SevenNet-l3i5+D3(BJ) (machine-learned potential) gives Sr substituting for Rb in Rb2HgSnTe4 [I-42m] (1 in 8) a substitutional energy of -1.24 eV.
OFR2 predicts that Cu8GaSi2 [Immm] (remark: doubtful: it includes the strain energy of another functional's geometry) has a formation enthalpy of -0.05 eV/atom.
DFT-PBEsol predicts that Pt2Sn(100) [I4/mmm] (slab thickness = 9.8 Å) has a density of electronic states g(E) within roughly 0.2 eV on either side of the Fermi level of 0.449 states/eV per atom.
DFT (LDA) predicts that GaAl3N2As2 [P3m1] has a density of electronic states g(E) within roughly 0.4 eV on either side of the Fermi level of 0.115 states/eV per atom.
DFT (LDA) gives the (001) surface of monoclinic GeO2 [P21/c] (7.0 Å film) an ionization potential of 8.01 eV.
DFT (r2SCAN) predicts that a Pb substitutional on Tl in pyrochlore Tl2Pt2O7 (1 in every 8 substituted) has a calculated largest gap near EF of 0.733 eV and a calculated E_LUMO − E_HOMO of 0.000 eV.
HISS gives the (11-20) surface of MoNiCu [P-6m2] (4.1 Å film) (remark: doubtful: it includes the strain energy of another functional's geometry) a γ_surf of 2.34 J m-2.
hybrid DFT (HSE06) gives MnCu4In [P63mc] a calculated E_gap of 0.00 eV.
DFT (r2SCAN) gives a Cu substitutional on Sn in SnGe5SeTe5 [P1] (1 in every 4 substituted) (remark: doubtful) a substitutional energy of 0.54 eV.
rVV10 gives a neutral S vacancy (site 2 of 6) in NbW3S6Te2 [Cm] (24-atom cell, from the pure elements) a formation energy of 3.24 eV.
hybrid DFT (HSE06) gives Fe2Pd5 [C2/c] a calculated E_gap of 0.00 eV.
DFT (r2SCAN) predicts that Hf3ZrN3 [R3m] has a density of electronic states g(E) within roughly 0.4 eV on either side of the Fermi level of 0.420 states/eV per atom.
HSEsol predicts that Ca9In4N [P-1] has a density of electronic states g(E) within roughly 0.4 eV on either side of the Fermi level of 0.548 states/eV per atom.
hybrid DFT (HSE06) predicts that a Ge substitutional on Al in Ag2ZnAlTe4 [I-4] (1 in every 4 substituted) has a density of electronic states g(E) within roughly 0.4 eV on either side of the Fermi level of 0.437 states/eV per atom.
DFT (r2SCAN) gives LiRuO3(11-20) [R-3c] (slab thickness = 7.6 Å) an electron work function of 5.69 eV.
hybrid DFT (HSE06) gives a Zr substitutional on Y (next to 3 S, 1 Se and 2 Si) in Y4SiSeS2 [P2/m] (1 in every 16 substituted) a density of electronic states g(E) within roughly 0.4 eV on either side of the Fermi level of 0.287 states/eV per atom.